DFT results

Formula, Symmetry, Functional, Electronic density of states near the Fermi level (within about 0.4 eV) [states/eV per atom]
NbIr3, #221, LDA, 0.424